[DFT (r2SCAN)] Ge1 Nb4 Se4 Si3 (space group I-42m) (remark: doubtful: it includes the strain energy of another functional's geometry): ΔH_mix relative to NbSiSe (P4/nmm) and NbGeSe (P4/nmm) = -4.500 meV/atom